2H-WSe2 (P63/mmc), P on Se's site next to Ta on W's site, 2H polytype, at the measured lattice, charge 0, Cs symmetry by GGA-PBEsol => average distance between the defect P atom and 2 neighboring W atoms 2.380 angstrom